Computed values

At the r²SCAN+rVV10 level, monoclinic Ti$_2$TaSe$_6$ (titanium tantalum selenide) (No. 12) shows a C44 of 31.6 GPa, a C55 of 35.0 GPa, a C66 of 23.0 GPa, a C15 of 13.2 GPa, a C25 of 8.7 GPa and a C35 of 27.6 GPa.
According to r²SCAN, cubic Zr$_3$Ta$_3$N (zirconium tantalum nitride) (No. 227) has a C11 of 253 GPa, a C12 of 114 GPa and a C44 of 48.2 GPa.
At the r²SCAN+U level, orthorhombic VO$_2$ (vanadium oxide) (No. 29) shows a C44 of 156 GPa, a C55 of 98.9 GPa and a C66 of 80.9 GPa.
At the r²SCAN level, orthorhombic ScCoC$_2$ (scandium cobalt carbide) (No. 38) shows a C11 of 225 GPa, a C12 of 69.5 GPa, a C13 of 101 GPa, a C22 of 490 GPa, a C23 of 231 GPa and a C33 of 393 GPa.
At the r²SCAN+rVV10 level, triclinic C$_{14}$H$_{20}$Cl$_4$N$_2$O$_4$U (No. 2) shows a C11 of 25.6 GPa, a C12 of 13.9 GPa, a C13 of 10.7 GPa, a C22 of 21.7 GPa, a C23 of 11.5 GPa and a C33 of 22.9 GPa.
At the r²SCAN level, monoclinic Ba$_8$In$_8$O$_{19}$ (barium indium oxide) (No. 8) shows a C46 of -1.8 GPa.
According to r²SCAN+rVV10, orthorhombic EuIBr (No. 62) has a C11 of 54.5 GPa, a C12 of 27.2 GPa, a C13 of 20.5 GPa, a C22 of 45.8 GPa, a C23 of 30.6 GPa and a C33 of 56.8 GPa.
At the r²SCAN level, TaCoIrPt (Pmmm) shows a C44 of 168 GPa, a C55 of 219 GPa and a C66 of 168 GPa.
At the r²SCAN level, Nb6MoFe (I4/mmm) shows a C11 of 261 GPa, a C12 of 162 GPa, a C13 of 134 GPa, a C33 of 283 GPa, a C44 of 54.0 GPa and a C66 of 71.1 GPa.
According to r²SCAN, monoclinic intermetallic YNiCu$_{11}$ (No. 12) has a C44 of 86.0 GPa, a C55 of 49.2 GPa, a C66 of 43.0 GPa, a C15 of -4.1 GPa, a C25 of -1.3 GPa and a C35 of 1.2 GPa.
At the r²SCAN level, orthorhombic YMgO (yttrium magnesium oxide) (No. 64) shows a C11 of 92.8 GPa, a C12 of 28.5 GPa, a C13 of 20.1 GPa, a C22 of 129 GPa, a C23 of 44.9 GPa and a C33 of 130 GPa.
According to r²SCAN, triclinic CeHf$_7$O$_{16}$ (cerium hafnium oxide) (No. 2) has a C24 of 14.3 GPa, a C25 of 1.9 GPa, a C26 of 16.9 GPa, a C34 of 1.8 GPa, a C35 of -7.2 GPa and a C36 of 29.7 GPa.
According to r²SCAN, orthorhombic intermetallic Cu$_2$ZnGa (No. 59) has a C11 of 230 GPa, a C12 of 92.3 GPa, a C13 of 91.7 GPa, a C22 of 190 GPa, a C23 of 101 GPa and a C33 of 179 GPa.
At the r²SCAN+rVV10 level, CsSr2Br5 (Immm) shows a C44 of 11.3 GPa, a C55 of 11.8 GPa and a C66 of 6.6 GPa.
According to r²SCAN+U, cubic Ba$_3$Fe$_2$O$_5$Br$_2$ (No. 199) has a C11 of 111 GPa, a C12 of 45.7 GPa and a C44 of 18.5 GPa.
According to r²SCAN, orthorhombic intermetallic La$_6$ScMg$_5$ (No. 65) has a C44 of 34.9 GPa, a C55 of 34.4 GPa and a C66 of 8.8 GPa.
At the r²SCAN+rVV10 level, monoclinic RbRe$_3$Br$_{10}$ (rubidium rhenium bromide) (No. 12) shows a C46 of 3.2 GPa.
At the r²SCAN level, Sc3Hf2Zr3 (Immm) shows a C44 of 44.0 GPa, a C55 of 45.8 GPa and a C66 of 46.7 GPa.
At the r²SCAN+rVV10 level, tetragonal MnInAlSe$_4$ (manganese indium aluminum selenide) (No. 82) shows a C16 of 0.4 GPa.
According to r²SCAN, orthorhombic CuNiSbS$_4$ (No. 74) has a C11 of 140 GPa, a C12 of 40.1 GPa, a C13 of 63.7 GPa, a C22 of 165 GPa, a C23 of 65.9 GPa and a C33 of 128 GPa.
At the r²SCAN level, monoclinic intermetallic La$_2$Au$_2$Al (No. 12) shows a C11 of 92.1 GPa, a C12 of 64.6 GPa, a C13 of 54.2 GPa, a C22 of 115 GPa, a C23 of 55.0 GPa and a C33 of 94.6 GPa.
According to r²SCAN, orthorhombic intermetallic TiPd$_2$Zn (No. 59) has a C44 of 47.5 GPa, a C55 of 32.7 GPa and a C66 of 43.2 GPa.
According to r²SCAN+rVV10, CsEu2I5 (P21/c) has a C46 of 0.1 GPa.
According to r²SCAN, orthorhombic CaPd$_5$Si$_2$ (calcium palladium silicide) (No. 71) has a C44 of 39.2 GPa, a C55 of 79.9 GPa and a C66 of 58.3 GPa.
According to r²SCAN+U, InGa2MoO6 (C2/c) has a C11 of 219 GPa, a C12 of 137 GPa, a C13 of 123 GPa, a C22 of 245 GPa, a C23 of 136 GPa and a C33 of 299 GPa.
At the r²SCAN level, Cr3MnB4 (Pmm2) shows a C44 of 220 GPa, a C55 of 225 GPa and a C66 of 273 GPa.
At the r²SCAN+rVV10 level, LaAlTe3 (C2/m) shows a C46 of 1.1 GPa.
At the r²SCAN level, tetragonal CaNiRuSi$_2$ (calcium nickel ruthenium silicide) (No. 119) shows a C11 of 237 GPa, a C12 of 94.8 GPa, a C13 of 71.3 GPa, a C33 of 180 GPa, a C44 of 84.3 GPa and a C66 of 112 GPa.
At the r²SCAN level, NiV2S4 (C2/m) shows a C44 of 67.1 GPa, a C55 of 60.1 GPa, a C66 of 43.6 GPa, a C15 of -13.0 GPa, a C25 of 4.3 GPa and a C35 of -4.3 GPa.
At the r²SCAN level, monoclinic Ca$_7$Ge$_2$NbN$_9$ (No. 11) shows a C44 of 50.2 GPa, a C55 of 69.4 GPa, a C66 of 62.9 GPa, a C15 of -13.7 GPa, a C25 of 7.5 GPa and a C35 of -27.5 GPa.
At the r²SCAN level, orthorhombic intermetallic ErNiAl$_4$ (No. 63) shows a C11 of 193 GPa, a C12 of 46.3 GPa, a C13 of 81.1 GPa, a C22 of 209 GPa, a C23 of 61.8 GPa and a C33 of 152 GPa.
According to r²SCAN, La2Zn3AlGe4 (P-4m2) has a C11 of 93.4 GPa, a C12 of 66.6 GPa, a C13 of 58.6 GPa, a C33 of 128 GPa, a C44 of 43.4 GPa and a C66 of 23.0 GPa.